First-principles data

HSE06 hybrid DFT gives a sheet of Ge2SeTe (space group Pmc21) (3 layers) (remark: doubtful: the cells may differ in a second way, such as a distortion that only some of them made, so their differences needn't come from the stated change) an electron affinity of 3.82 eV.
DFT-LDA gives the (010) surface plane of GaAl$_{2}$PSb$_{2}$ (space group Cm) (6.3 Å thick layer) an electron affinity of 4.96 eV.
optPBE-vdW predicts that the (010) surface plane of MgSnPAs (space group Cc) (8.5 Å thick layer) has an electron affinity of 4.44 eV.
GGA-PBEsol predicts that the (001) surface plane of scheelite-type CsTcO$_{4}$ (space group I4$_{1}$/a) (10.4 Å thick layer) has an electron affinity of 3.71 eV.
DFT-LDA predicts that the (010) surface plane of Mg$_{2}$GeO$_{4}$ (space group Pbam) (13.5 Å thick layer) has an electron affinity of 3.29 eV.
r2SCAN meta-GGA gives the (010) surface plane of ordered Sc$_{0.8}$Ga$_{0.2}$N (space group Immm) (4.5 Å thick layer) an electron affinity of 2.47 eV.
HSE06 hybrid DFT gives the (001) surface plane of RbTlAu$_{2}$I$_{4}$ (space group I222) (8.7 Å thick layer) an electron affinity of 2.76 eV.
MS0 gives the (001) surface plane of MgRuO$_{4}$ (space group P2$_{1}$/c) (5.0 Å thick layer) an electron affinity of 5.25 eV.